First-principles data

According to PET-OMat-S+D3(BJ) (machine-learned potential), WSeTe (P-3m1, trigonal) (ordering with P-3m1 symmetry, 10% of pairs unlike) has a total-energy difference E − E(ordered P63mc) of 3.682 meV atom⁻¹.
According to GFN1-xTB (tight binding), WSSe (P-6m2, hexagonal) (ordering with P-6m2 symmetry, 30% of pairs unlike) has a total-energy difference E − E(ordered P63mc) of -3.750 meV atom⁻¹.
At the PBE+D3 level, In3PAs2 (P3m1, trigonal) (ordering with P3m1 symmetry, 17% of pairs unlike) shows a total-energy difference E − E(ordered P63mc) of -0.162 meV atom⁻¹.
At the hybrid DFT (HSE06) level, ZrSiC2 (P3m1, trigonal) (ordering with P3m1 symmetry, 38% of pairs unlike) (remark: doubtful: it includes the strain energy of another functional's geometry) shows a total-energy difference E − E(ordered P63mc) of -14.03 meV atom⁻¹.